gallium selenide, ultrathin sheet, uniaxial strain εyy = -1.5%, y in-plane and ⊥ shortest lattice vector; GGA-PBE; average distance from each atom to its closest neighbor 2.474 Å; vertical height h between the lowest and highest atoms 4.830 Å; shortest bond length from Se to its first coordination sphere 2.481 Å; first-shell Se bond distance (max.) 2.492 Å; in-plane lateral strain 0.368 %
lanthanum hexaboride (space group No. 221), cell parameters taken from EuB6; GGA-PBEsol; average distance from each atom to its closest neighbor 1.845 Å; mean distance between the lanthanum site and the 24 closest atoms 3.032 Å